First-principles data

ScZr4Cu in P4/mmm, No. 123 / r2SCAN meta-GGA / unscreened plasma frequency 2.89 eV / Fermi velocity v_F (rms) 2.68 ×10⁵ m/s / ρ·λ 17.3 ×10⁻¹⁶ Ω m² / lowest plasma frequency ω_p 1.69 eV / largest principal plasma frequency 3.34 eV / resistivity–mean free path product along the best axis 13.0 ×10⁻¹⁶ Ω m²
orthorhombic NdNiO3 / r2SCAN+U / unscreened plasma frequency 2.64 eV / Fermi velocity v_F (rms) 4.87 ×10⁵ m/s / ρ·λ 37.3 ×10⁻¹⁶ Ω m² / lowest plasma frequency ω_p 2.62 eV / largest principal plasma frequency 2.66 eV / resistivity–mean free path product along the best axis 36.8 ×10⁻¹⁶ Ω m²